Simulation summary

a collision-limit estimate on ωB97M(2)//PBE0-D3(BJ) gives the gas-phase reaction ZnH2 → ZnH + H (remark: not checked against measurements) a log10 of an upper bound on the high-pressure rate constant in s⁻¹ at 200 °C of -19.9, a log10 of an upper bound on the high-pressure rate constant in s⁻¹ at 300 °C of -13.5 and a log10 of an upper bound on the high-pressure rate constant in s⁻¹ at 400 °C of -9.0.
a collision-limit estimate on r²SCAN-D4//PBE0-D3(BJ) gives the gas-phase reaction GaCl3(SMe2) → GaCl3 + Me2S (remark: not checked against measurements) a log10 of an upper bound on the high-pressure rate constant in s⁻¹ at 200 °C of 5.2, a log10 of an upper bound on the high-pressure rate constant in s⁻¹ at 300 °C of 7.5 and a log10 of an upper bound on the high-pressure rate constant in s⁻¹ at 400 °C of 9.0.
a collision-limit estimate on PBE0-D3(BJ) predicts that the gas-phase reaction SbI2 → SbI + I (remark: not checked against measurements) has a log10 of an upper bound on the high-pressure rate constant in s⁻¹ at 200 °C of -7.5, a log10 of an upper bound on the high-pressure rate constant in s⁻¹ at 300 °C of -3.5 and a log10 of an upper bound on the high-pressure rate constant in s⁻¹ at 400 °C of -0.7.
a collision-limit estimate on r²SCAN-D4//PBE0-D3(BJ) predicts that the gas-phase reaction CuCl(C2Me2) → CuCl + butyne (C2Me2: 2-butyne, butyne: 2-butyne) (remark: not checked against measurements) has a log10 of an upper bound on the high-pressure rate constant in s⁻¹ at 200 °C of -5.6, a log10 of an upper bound on the high-pressure rate constant in s⁻¹ at 300 °C of -1.6 and a log10 of an upper bound on the high-pressure rate constant in s⁻¹ at 400 °C of 1.1.
a collision-limit estimate on CCSD(T)//PBE0-D3(BJ) predicts that the gas-phase reaction MoCl4(NMe2) → MoCl4 + NMe2 (remark: not checked against measurements) has a log10 of an upper bound on the high-pressure rate constant in s⁻¹ at 200 °C of -2.6, a log10 of an upper bound on the high-pressure rate constant in s⁻¹ at 300 °C of 1.0 and a log10 of an upper bound on the high-pressure rate constant in s⁻¹ at 400 °C of 3.6.
a collision-limit estimate on ωB97M(2)//PBE0-D3(BJ) gives the gas-phase reaction ZnMe(SiH3) → Zn(SiH3) + Me (remark: not checked against measurements) a log10 of an upper bound on the high-pressure rate constant in s⁻¹ at 200 °C of -15.8, a log10 of an upper bound on the high-pressure rate constant in s⁻¹ at 300 °C of -10.0 and a log10 of an upper bound on the high-pressure rate constant in s⁻¹ at 400 °C of -5.8.
a collision-limit estimate on ωB97M(2)//PBE0-D3(BJ) predicts that the gas-phase reaction Ni(PF3)3 → Ni(PF3)2 + PF3 (remark: not checked against measurements) has a log10 of an upper bound on the high-pressure rate constant in s⁻¹ at 200 °C of -0.9, a log10 of an upper bound on the high-pressure rate constant in s⁻¹ at 300 °C of 2.4 and a log10 of an upper bound on the high-pressure rate constant in s⁻¹ at 400 °C of 4.7.
a collision-limit estimate on PBE0-D3(BJ) predicts that the gas-phase reaction GaEt3(NCMe) → GaEt3 + MeCN (NCMe: acetonitrile) (remark: not checked against measurements; at the collision or kT/h limit) has a log10 of an upper bound on the high-pressure rate constant in s⁻¹ at 300 °C of 13.1.
a collision-limit estimate on ωB97M(2)//PBE0-D3(BJ) predicts that the gas-phase reaction BeH2 → BeH + H (remark: not checked against measurements) has a log10 of an upper bound on the high-pressure rate constant in s⁻¹ at 200 °C of -26.3, a log10 of an upper bound on the high-pressure rate constant in s⁻¹ at 300 °C of -18.8 and a log10 of an upper bound on the high-pressure rate constant in s⁻¹ at 400 °C of -13.5.
a collision-limit estimate on ωB97M-V//PBE0-D3(BJ) gives the gas-phase reaction Si(NMe2)3(NSi2H6) → Si(NMe2)3 + NSi2H6 (NSi2H6: disilylamido) (remark: not checked against measurements) a log10 of an upper bound on the high-pressure rate constant in s⁻¹ at 200 °C of -35.0, a log10 of an upper bound on the high-pressure rate constant in s⁻¹ at 300 °C of -25.2 and a log10 of an upper bound on the high-pressure rate constant in s⁻¹ at 400 °C of -18.4.
a collision-limit estimate on ωB97M(2)//PBE0-D3(BJ) gives the gas-phase reaction CuCp(OH2) → CuCp + H2O (remark: not checked against measurements) a log10 of an upper bound on the high-pressure rate constant in s⁻¹ at 200 °C of 6.0, a log10 of an upper bound on the high-pressure rate constant in s⁻¹ at 300 °C of 7.8 and a log10 of an upper bound on the high-pressure rate constant in s⁻¹ at 400 °C of 9.0.
a collision-limit estimate on CCSD(T)//PBE0-D3(BJ) predicts that the gas-phase reaction Zr(MeCp)(OMe)3 → Zr(MeCp)(OMe)2 + OMe (remark: not checked against measurements) has a log10 of an upper bound on the high-pressure rate constant in s⁻¹ at 200 °C of -29.9, a log10 of an upper bound on the high-pressure rate constant in s⁻¹ at 300 °C of -21.3 and a log10 of an upper bound on the high-pressure rate constant in s⁻¹ at 400 °C of -15.2.
a collision-limit estimate on ωB97M-V//PBE0-D3(BJ) gives the gas-phase reaction TaF5(NMe3) → TaF5 + NMe3 (remark: not checked against measurements) a log10 of an upper bound on the high-pressure rate constant in s⁻¹ at 200 °C of 2.5, a log10 of an upper bound on the high-pressure rate constant in s⁻¹ at 300 °C of 5.1 and a log10 of an upper bound on the high-pressure rate constant in s⁻¹ at 400 °C of 7.0.
a collision-limit estimate on ωB97M(2)//PBE0-D3(BJ) gives the gas-phase reaction ReCp(C2H4)(CO)2 → ReCp(C2H4)(CO) + CO (remark: not checked against measurements) a log10 of an upper bound on the high-pressure rate constant in s⁻¹ at 200 °C of -9.1, a log10 of an upper bound on the high-pressure rate constant in s⁻¹ at 300 °C of -4.3 and a log10 of an upper bound on the high-pressure rate constant in s⁻¹ at 400 °C of -1.0.
a collision-limit estimate on r²SCAN-D4//PBE0-D3(BJ) gives the gas-phase reaction HfCl4(NH3) → HfCl4 + NH3 (remark: not checked against measurements) a log10 of an upper bound on the high-pressure rate constant in s⁻¹ at 200 °C of 6.8, a log10 of an upper bound on the high-pressure rate constant in s⁻¹ at 300 °C of 8.6 and a log10 of an upper bound on the high-pressure rate constant in s⁻¹ at 400 °C of 9.8.
a collision-limit estimate on CCSD(T)//PBE0-D3(BJ) predicts that the gas-phase reaction Hf(CH2Ph)Cl3 → HfCl3 + CH2Ph (remark: not checked against measurements) has a log10 of an upper bound on the high-pressure rate constant in s⁻¹ at 200 °C of -12.4, a log10 of an upper bound on the high-pressure rate constant in s⁻¹ at 300 °C of -6.9 and a log10 of an upper bound on the high-pressure rate constant in s⁻¹ at 400 °C of -3.0.
a collision-limit estimate on PBE0-D3(BJ) gives the gas-phase reaction W(C6H6)(CO)3 → W(CO)3 + C6H6 (remark: not checked against measurements) a log10 of an upper bound on the high-pressure rate constant in s⁻¹ at 200 °C of -16.4, a log10 of an upper bound on the high-pressure rate constant in s⁻¹ at 300 °C of -10.3 and a log10 of an upper bound on the high-pressure rate constant in s⁻¹ at 400 °C of -6.0.
a collision-limit estimate on PBE0-D3(BJ) predicts that the gas-phase reaction LaCp3(NMe3) → LaCp3 + NMe3 (remark: not checked against measurements) has a log10 of an upper bound on the high-pressure rate constant in s⁻¹ at 200 °C of 10.9 and a log10 of an upper bound on the high-pressure rate constant in s⁻¹ at 300 °C of 12.3.
a collision-limit estimate on ωB97M-V//PBE0-D3(BJ) gives the gas-phase reaction MoO(NH2)4 → MoO(NH2)3 + NH2 (remark: not checked against measurements) a log10 of an upper bound on the high-pressure rate constant in s⁻¹ at 200 °C of -2.1, a log10 of an upper bound on the high-pressure rate constant in s⁻¹ at 300 °C of 1.7 and a log10 of an upper bound on the high-pressure rate constant in s⁻¹ at 400 °C of 4.3.
a collision-limit estimate on CCSD(T)//PBE0-D3(BJ) gives the gas-phase reaction GeH3(NCO) → GeH3 + NCO (remark: not checked against measurements) a log10 of an upper bound on the high-pressure rate constant in s⁻¹ at 200 °C of -27.3, a log10 of an upper bound on the high-pressure rate constant in s⁻¹ at 300 °C of -19.5 and a log10 of an upper bound on the high-pressure rate constant in s⁻¹ at 400 °C of -14.0.
a collision-limit estimate on CCSD(T)//PBE0-D3(BJ) predicts that the gas-phase reaction Mn(CF3)(CO)5 → Mn(CO)5 + CF3 (remark: not checked against measurements; a large T1 diagnostic) has a log10 of an upper bound on the high-pressure rate constant in s⁻¹ at 200 °C of -9.7, a log10 of an upper bound on the high-pressure rate constant in s⁻¹ at 300 °C of -4.8 and a log10 of an upper bound on the high-pressure rate constant in s⁻¹ at 400 °C of -1.4.
a collision-limit estimate on ωB97M-V//PBE0-D3(BJ) predicts that the gas-phase reaction GaMe3(SMe2) → GaMe3 + Me2S (remark: not checked against measurements; at the collision or kT/h limit) has a log10 of an upper bound on the high-pressure rate constant in s⁻¹ at 400 °C of 13.1.
a collision-limit estimate on PBE0-D3(BJ) gives the gas-phase reaction AlMe2Et → AlMeEt + Me (remark: not checked against measurements) a log10 of an upper bound on the high-pressure rate constant in s⁻¹ at 200 °C of -19.2, a log10 of an upper bound on the high-pressure rate constant in s⁻¹ at 300 °C of -12.8 and a log10 of an upper bound on the high-pressure rate constant in s⁻¹ at 400 °C of -8.3.
a collision-limit estimate on PBE0-D3(BJ) predicts that the gas-phase reaction SiCpF3 → SiCpF2 + F (remark: not checked against measurements) has a log10 of an upper bound on the high-pressure rate constant in s⁻¹ at 200 °C of -53.8, a log10 of an upper bound on the high-pressure rate constant in s⁻¹ at 300 °C of -41.3 and a log10 of an upper bound on the high-pressure rate constant in s⁻¹ at 400 °C of -32.6.
a collision-limit estimate on ωB97M-V//PBE0-D3(BJ) gives the gas-phase reaction PMe2(NH2) → PMe2 + NH2 (remark: not checked against measurements) a log10 of an upper bound on the high-pressure rate constant in s⁻¹ at 200 °C of -19.8, a log10 of an upper bound on the high-pressure rate constant in s⁻¹ at 300 °C of -13.2 and a log10 of an upper bound on the high-pressure rate constant in s⁻¹ at 400 °C of -8.5.
a collision-limit estimate on PBE0-D3(BJ) gives the gas-phase reaction Al(iPrCp)3 → Al(iPrCp)2 + iPrCp (remark: not checked against measurements) a log10 of an upper bound on the high-pressure rate constant in s⁻¹ at 200 °C of -7.4, a log10 of an upper bound on the high-pressure rate constant in s⁻¹ at 300 °C of -2.3 and a log10 of an upper bound on the high-pressure rate constant in s⁻¹ at 400 °C of 1.3.
a collision-limit estimate on PBE0-D3(BJ) predicts that the gas-phase reaction MoCl4(NH2) → MoCl4 + NH2 (remark: not checked against measurements) has a log10 of an upper bound on the high-pressure rate constant in s⁻¹ at 200 °C of -4.8, a log10 of an upper bound on the high-pressure rate constant in s⁻¹ at 300 °C of -0.8 and a log10 of an upper bound on the high-pressure rate constant in s⁻¹ at 400 °C of 1.9.
a collision-limit estimate on ωB97M-V//PBE0-D3(BJ) predicts that the gas-phase reaction AlBr3(PH3) → AlBr3 + PH3 (remark: not checked against measurements) has a log10 of an upper bound on the high-pressure rate constant in s⁻¹ at 200 °C of 9.4, a log10 of an upper bound on the high-pressure rate constant in s⁻¹ at 300 °C of 10.8 and a log10 of an upper bound on the high-pressure rate constant in s⁻¹ at 400 °C of 11.8.
a collision-limit estimate on CCSD(T)//PBE0-D3(BJ) predicts that the gas-phase reaction ReCp(CO)2(CNMe) → ReCp(CO)2 + CNMe (CNMe: methyl isocyanide) (remark: not checked against measurements) has a log10 of an upper bound on the high-pressure rate constant in s⁻¹ at 200 °C of -13.3, a log10 of an upper bound on the high-pressure rate constant in s⁻¹ at 300 °C of -7.9 and a log10 of an upper bound on the high-pressure rate constant in s⁻¹ at 400 °C of -4.1.
a collision-limit estimate on CCSD(T)//PBE0-D3(BJ) gives the gas-phase reaction WO3 → WO2 + O (remark: not checked against measurements) a log10 of an upper bound on the high-pressure rate constant in s⁻¹ at 200 °C of -46.1, a log10 of an upper bound on the high-pressure rate constant in s⁻¹ at 300 °C of -35.1 and a log10 of an upper bound on the high-pressure rate constant in s⁻¹ at 400 °C of -27.3.
a collision-limit estimate on ωB97M(2)//PBE0-D3(BJ) gives the gas-phase reaction TaEt2 → TaEt + Et (remark: not checked against measurements) a log10 of an upper bound on the high-pressure rate constant in s⁻¹ at 200 °C of -15.3, a log10 of an upper bound on the high-pressure rate constant in s⁻¹ at 300 °C of -9.1 and a log10 of an upper bound on the high-pressure rate constant in s⁻¹ at 400 °C of -4.8.
a collision-limit estimate on CCSD(T)//PBE0-D3(BJ) predicts that the gas-phase reaction LaEtCl2 → LaCl2 + Et (remark: not checked against measurements) has a log10 of an upper bound on the high-pressure rate constant in s⁻¹ at 200 °C of -10.5, a log10 of an upper bound on the high-pressure rate constant in s⁻¹ at 300 °C of -5.3 and a log10 of an upper bound on the high-pressure rate constant in s⁻¹ at 400 °C of -1.7.